Compound  Space group  Method  Bulk modulus B0 [GPa]
LaAuSb2  #129  AM05  73